First-principles data

AlIn₄As₃Sb₂ (space group Cm, monoclinic); PBEsol; V/N: 29.4 Å³/atom
HgCd₃S₂Se₂ (space group R3m, rhombohedral); r2SCAN; V/N: 27.2 Å³/atom
AuRbTeSe₂ (space group C2/c, monoclinic); LDA (remark: doubtful: it includes the strain energy of another functional's geometry); ΔH_f: -0.37 eV/atom
CuAuCs₄As₂ (space group C2/m, monoclinic); r2SCAN+D3(BJ)-ATM; V/N: 34.9 Å³/atom